formula, symmetry, case, functional, remark, result
gaseous Fe(OAc)3⁺, -, "triplet, cation of: tris(acetato)iron", B2GP-PLYP-D3(BJ)//ωB97X-D3(BJ), spin-contaminated, electronic energy of the septet relative to the triplet 0.51 eV
ordered Mg0.5Zn0.5O, No. 26, "lithium interstitial, chemically ordered alloy, elemental reservoirs (Δμi = 0 for all species)", r2SCAN with HSE06 band edges, a lower state may be missing; not checked against measurements, formation energy with Fermi level in mid gap -1.41 eV; most stable charge with Fermi level in mid gap 1 e
amorphous Ga-Zn oxide (Ga:Zn = 1:1), -, "O atom (bonded to 2 Ga and 1 Zn at 1.84 to 1.99 Å) (the lower in coupling of 2 such), defect-free, quenched sample 6", HSE06 on r2SCAN geometries, such values missed their lab check; a learned potential made the glass, quadrupole coupling C_Q of ¹⁷O 5.28 MHz
reaction Zn(iPr-amd)(C2H5)* → Zn(iPr-amd)* + C2H5* on Cu(111), -, "iPr-amd: N,N'-diisopropylacetamidinate", harmonic transition-state theory on rev-vdW-DF2, this method missed its lab check on barriers, "log10 of the forward rate constant in s⁻¹ (200 °C) 5.4; log10 of the forward rate constant in s⁻¹ (300 °C) 6.6; log10 of the forward rate constant in s⁻¹ (400 °C) 7.5; log10 of the backward rate constant in s⁻¹ (300 °C, per site at unit coverages) 4.2; log10 of the reaction probability per collision from the gas (300 °C) -0.9"
Ru, No. 194, "decohesion at a (0001) layer of palladium atoms substituting for ruthenium, Pd coverage 3.95 atoms nm⁻² or 1 per 4 primitive 1×1 cells, no net cell charge, cleavage through a 2.13 Å interlayer gap", r2SCAN, -, rigid separation energy (at a rigid opening of 0.25 Å) 0.441 J/m²; rigid separation energy (at a rigid opening of 0.45 Å) 1.111 J/m²; rigid separation energy (at a rigid opening of 0.53 Å) 1.398 J/m²; rigid separation energy (at a rigid opening of 0.65 Å) 1.827 J/m²; rigid separation energy (at a rigid opening of 0.9 Å) 2.662 J/m²; rigid separation energy (at a rigid opening of 1.4 Å) 3.912 J/m²
amorphous indium gallium zinc oxide with an atomic ratio of In:Ga:Zn = 2:1:3, -, "O atom (bonded to 1 In, 1 Ga and 2 Zn at 1.84 to 2.25 Å), pristine, quenched model 6", HSE06 on r2SCAN geometries, "such values missed their lab check; a learned potential made the glass; the sign means little, as η is near 1", quadrupole coupling C_Q of ¹⁷O 2.15 MHz
non-crystalline HfOF2, -, "reaction Hf(C2H5)4* → Hf vacancy + Hf(C2H5)4(g) at a top Hf atom (originally bonded to 6 F), cell area 1.39 nm²", RPBE//r2SCAN+rVV10, not checked against measurements; one site of one small amorphous model, desorption energy of the etch product -1.55 eV
zinc-blende InP, F-43m, "Si on In's site next to a vacancy of In, charge -2, atom: Si with 4 P at 2.23 to 2.31 Å, part of the defect", HSE06 ΔSCF on r2SCAN geometries, such values missed their lab check; one k-point can split like atoms by about 0.3 eV; the frozen core may make Si's shifts 10 to 20% too large, core-level Si 2p binding-energy shift (relative to Si on In's site at charge +1) -0.95 eV